Simulation summary

crystal	symmetry	system	functional	result	lab value
NbRu2Zn	Fm-3m	on the lattice of WRu2Zn	MACE-MPA-0 (machine-learned potential)	bulk modulus B 291 GPa	-
InTe-II	-	under uniaxial strain of -1% in the [110] direction	r2SCAN	volumetric mass density 6.674 g/cm^3; average distance from each atom to its closest neighbor 3.105 Å; shortest Te–neighbor distance in the first coordination shell 3.105 Å; maximum distance from Te to its first-shell neighbors 3.128 Å; ⟨ε⊥⟩ 0.352 %	unstrained InTe (I4/mcm): density 6.29 g/cm³ (298 K)